DFT results

When triclinic Se5S3 (P1) is calculated with rev-vdW-DF2, the formation enthalpy is 0.07 eV per atom.
When orthorhombic RuSn4 (Ccce) is calculated with DFT-PBEsol, the formation enthalpy is -0.12 eV per atom.
In experiments on ZrS2 (P-3m1), the formation enthalpy is -135.3 kcal/mol, or -1.956 eV/atom (298 K). When cubic ZrS2 (zirconium disulphide) (Fd-3m) is calculated with DFT-PBEsol, the formation enthalpy is -1.59 eV per atom.
We ran BEEF-vdW on HfMoSi (P-62m) and found that its formation enthalpy is -0.63 eV per atom.